According to r2SCAN, a free-standing 0.61 nm thick (100) film of scandium trialuminide (space group Pm-3m) (3 atomic planes, Al termination on each side, ordered O adsorption on the top surface at 6 atoms nm⁻²) (remark: not checked against measurements) has an adsorption energy per O atom relative to ½ O2 (negative = bound, no ZPE) of -4.03 eV.

At the r2SCAN level, GaN (wurtzite), Mg content 25% and Ti content 25% of cation sites (cell and ions relaxed to zero stress, single Ga24Mg12Ti12N48 SQS cell) (remark: not checked against measurements) shows an a of 3.263 angstrom and a lattice parameter c of 5.177 angstrom.

According to r²SCAN+rVV10, N2O adsorbed on bare InP(110) (coverage 0.68 per nm², intact) (remark: at best metastable, as a reacted form is lower in r2SCAN+rVV10) has a Bader charge on the adsorbate (net, positive for electron loss) of -0.03 e and a vacuum-level change caused by the adsorbate of -0.19 eV.

At the r2SCAN level, a Ga atom (bonded to 4 O; 3.07 Å from the defect) at interstitial H (charge -1; as H on metal; nearest metals In at 1.9 Å, In at 2.0 Å, Ga at 2.6 Å, Ga at 3.1 Å and In at 3.1 Å) in a-In–Ga–Zn–O with cation ratio In:Ga:Zn = 2:2:1 (remark: such values missed their lab check; a learned potential made the glass; usually not the lowest form at this charge) shows a C_Q(⁷¹Ga) of 10.3 MHz and an electric field gradient asymmetry parameter of 0.20.

According to r²SCAN+rVV10, polar o-HfO2 with 18.8% of the cations replaced by In and 4.69% of the O sites left vacant as compensation (no applied stress, random alloy modelled by one Hf26In6O61 SQS, single-domain, axis convention: 1 the longest axis, 3 parallel to P on the fluorite-referenced branch) (remark: not checked against measurements) has a stiffness coefficient C44 of 66 GPa, a stiffness coefficient C55 of 53 GPa and a stiffness coefficient C66 of 92 GPa.

At the HSE06 level, Y-site Pd (Pd_Y) in cubic yttria (lattice site of multiplicity 8 and Wyckoff letter a, bonded to 6 O, bond lengths averaging 2.28 Å) (remark: a further charge may be stable) shows a minimum stable charge q_min of -3 e.

According to optB88-vdW//rev-vdW-DF2, the reaction cyclo[CCCH(O)CHCH]* → CCHCHCH(C)O* on Ru(10-11) (remark: the same calculation in rev-vdW-DF2 missed its lab check; the saddle has no imaginary mode on a rigid slab; DFT didn't follow the whole path) has an activation energy from the adsorbed reactant of 0.35 eV.

At the HSE06 on r²SCAN geometries level, an O atom (bonded to 2 In and 2 Zn; 3.73 Å from the defect) at interstitial H (charge +1; as a hydroxyl; nearest metals In at 2.5 Å, In at 2.7 Å, In at 2.8 Å, Zn at 2.8 Å and In at 2.9 Å) in a-In–Ga–Zn–O with cation ratio In:Ga:Zn = 2:1:2 (remark: such values missed their lab check; a learned potential made the glass; includes a lasting rearrangement of the glass) shows a ¹⁷O QCC (C_Q) of -1.29 MHz.

At the HISS level, Hf-site Ni (Ni_Hf) in monoclinic hafnia (space group P21/c) (spin state with total moment 2 μB for defect charge +2 and 1 μB for defect charge +1) (remark: the same atoms are lower as another defect; such values missed their lab check) shows a 0 K emission peak width (FWHM) for capture of a CBM electron by the +2 charge state of 0.54 eV.

According to r²SCAN+rVV10 on rescaled rev-vdW-DF2 geometries, the Nb_W defect 4.4 Å below the W(110) surface (remark: the same calculation in rev-vdW-DF2 missed its lab check on pure metals) has a Nb-for-W substitution energy vs. solid niobium and tungsten of -0.41 eV.

According to r²SCAN+rVV10, the reaction Si-H + HF → Si-F + H2 of one molecule with one Si-H bond in hydrogenated amorphous Si network (H12Si108) in which 10% of the atoms are H (at one 1.49 Å bond picked for a low transition state, with the attacked Si bonded to H at 1.49, H at 1.49, Si at 2.30 and Si at 2.30 Å, and the leaving H to Si at 1.49 Å, the 1st of 2 such) (remark: barely checked against measurements; a learned potential made the glass; other bonds change too; some cells of the glass have a lower form; probably about 0.2 eV too low, to judge by coupled cluster on molecules; the highest of 2 saddles) has a reaction barrier measured from the free molecule and the empty glass of 0.91 eV.

According to a collision-limit estimate on ωB97M-V//PBE0-D3(BJ), the gas-phase reaction WF3Cl3 → WF3Cl2 + Cl (remark: not checked against measurements) has an upper bound on log10(k∞/s⁻¹) at 200 °C of -8.7, an upper bound on log10(k∞/s⁻¹) at 300 °C of -4.2 and an upper bound on log10(k∞/s⁻¹) at 400 °C of -0.9.